Simulation summary

1. SnGeO₄ (Cmmm, No. 65): DFT (PBE) computed E_gap 0.7 eV
2. W: DFT (PBEsol) c44 152.0 GPa, Poisson's ratio νH in the Hill approximation 0.290, longitudinal sound velocity vl (polycrystalline) 5.243 km s⁻¹, polycrystalline transverse sound velocity 2.853 km s⁻¹, θD from elastic constants 378.3 K [experiment: C44 = 160.7 GPa (single crystal, 298 K), Poisson's ratio = 0.28 (bulk), longitudinal speed of sound = 5410 m/s (polycrystal, drawn), transverse speed of sound = 2890 m/s (298 K, annealed), Debye temperature = 388 K (calorimetric)]